DFT results

crystal & system & functional & remark & ΔE_diss(0 K) [eV] \\
\hline
TiCl + Br⁺ dissociation channel of isolated TiClBr⁺ & - & ωB97M-V//ωB97X-D3(BJ) & not checked against measurements & 7.88 \\
gas-phase dissociation Zn(OtBu)⁻ → Zn + OtBu⁻ & - & ωB97M-V//ωB97X-D3(BJ) & not checked against measurements & 1.15 \\
gas-phase dissociation BMe(OtBu)⁻ → B(OtBu) + CH3⁻ & - & ωB97M-V//ωB97X-D3(BJ) & not checked against measurements & 2.32 \\
the gas-phase dissociation ScCl3(PH3)⁺ → ScCl3⁺ + PH3 & - & ωB97M-V//ωB97X-D3(BJ) & not checked against measurements & 1.77 \\
gas-phase elimination of atomic iodine from MoO2ClI⁺ yielding MoO2Cl⁺ & - & ωB97M-V//ωB97X-D3(BJ) & not checked against measurements; includes a large, rough spin-orbit shift & 2.05 \\
the gas-phase dissociation HfEt(NMe2)2⁺ (rearranged) → HfEt(NMe2)⁺ (rearranged) + NMe2 & - & ωB97M-V//ωB97X-D3(BJ) & not checked against measurements & 4.42 \\
the gas-phase dissociation MoO2(NEt2)⁺ → MoO(NEt2)⁺ (rearranged) + O & - & ωB97M-V//ωB97X-D3(BJ) & not checked against measurements & 5.19 \\
gas-phase dissociation Cu(OMe)2⁺ → Cu(OMe) + OCH3⁺ (rearranged) & - & ωB97M-V//ωB97X-D3(BJ) & not checked against measurements; the double hybrid and the other functionals disagree; a ground state's spin is unsure & 0.94 \\
the gas-phase dissociation Hf(OMe)4(CO)⁺ → Hf(OMe)3(CO)⁺ + OCH3 & - & ωB97M-V//ωB97X-D3(BJ) & not checked against measurements & 1.34 \\
the gas-phase dissociation AuCl(NH3)⁺ → AuCl + NH3⁺ & - & ωB97M-V//ωB97X-D3(BJ) & not checked against measurements & 2.93 \\
gas-phase dissociation Nb(NtBu)F⁻ → NbF⁻ + NtBu & - & ωB97M-V//ωB97X-D3(BJ) & not checked against measurements; a ground state's spin is unsure & 5.49 \\
gas-phase dissociation GeMeI2⁺ → GeI2 + CH3⁺ & - & ωB97M-V//ωB97X-D3(BJ) & not checked against measurements & 3.93 \\
gas-phase dissociation InH2(OSiMe3)⁺ → InH(OSiMe3) + H⁺ & - & ωB97M-V//ωB97X-D3(BJ) & not checked against measurements & 7.78 \\
rearranged CuHCl⁺ → CuH + Cl⁺ (gas phase) & - & ωB97M-V//ωB97X-D3(BJ) & not checked against measurements; the double hybrid and the other functionals disagree & 8.20 \\
gas-phase dissociation Zn(NMe2)2⁺ → Zn(NMe2)⁺ + NMe2 & - & ωB97M-V//ωB97X-D3(BJ) & not checked against measurements & 2.83 \\
gas-phase dissociation 1,4-C6H4F2⁺ → C6H3F2 (SMILES Fc1[c]cc(F)cc1) + H⁺ & parent molecule: 1,4-difluorobenzene & ωB97M-V//ωB97X-D3(BJ) & not checked against measurements & 9.47 \\